{"formula": "HfSSe", "sg": "P2/m", "case": "freestanding sheet, 1 layer thick", "xc": "HSE06@PBE", "electron affinity [eV]": 4.8}